Task: estimate the r2SCAN on HSE06 geometries result for Fe on Si's site in 3C-SiC [F-43m] (3C polytype, charge +2, spin 1, about Td symmetry, nucleus: Si with 4 C at 1.88 to 1.90 Å, 6.17 Å from the atom with the most spin, mean of 12 alike) (remark: may be spin-contaminated; the isotropic part lacks core polarization).
Answer: ²⁹Si isotropic hyperfine coupling constant -0.92 MHz and A_dip(²⁹Si) (A∥ = A_iso + 2A_dip) 0.03 MHz

Q: What does HSE06 give for V_{Si}-Li_{i} in Si-I (charge +1, spin 1, about C3v symmetry, nucleus: Si with 4 Si at 2.36 Å, 5.82 Å from the atom with the most spin, mean of 3 alike) (remark: the isotropic part lacks core polarization)?
A: The ²⁹Si isotropic hyperfine coupling constant is -4.53 MHz and the A_dip(²⁹Si) (A∥ = A_iso + 2A_dip) is -0.98 MHz.